When Na3H2I (#71) is calculated with MACE-MPA-0 (machine-learned potential), the lowest optical phonon frequency at Γ (imaginary shown as negative) is 57.89 cm⁻¹.

When a (110) slab of lanthanum yttrium selenide La4YSe5 (#139) (d_slab = 6.0 Å) is calculated with DFT-r2SCAN, the surface energy is 0.49 J/m^2.

When Cd substituting for Al in Mo3Al2C (P4132) (1 in 8) is calculated with DFT (LDA), the D(E) averaged from about 0.4 eV below to about 0.4 eV above E_F is 0.646 states/eV per atom.

When the hafnium germanide Hf2Ge (#140) is calculated with DFT-PBEsol, the volume is 18.7 Å3/atom.

We ran DFT-r2SCAN on Al2AsP (#123) (remark: doubtful: the cell and its end members may not have kept one structure) and found that its formation energy referenced to the Fm-3m phases of AlAs and AlP is 18.27 meV per atom.

When a nanosheet of AuPS2 (#6) (2-layer) is calculated with HSEsol (remark: doubtful), the ionisation energy is 5.17 eV.

When the scandium nickel tin germanide Sc4Ni6SnGe3 (#6) is calculated with DFT-r2SCAN, the E_f is -0.64 eV atom⁻¹.

We ran r2SCAN+D3(BJ) on a (110) slab of Ru-Ir-Cu-Al compound RuIrCuAl (#99) (d_slab = 4.0 Å) and found that its surface energy is 2.60 J/m^2.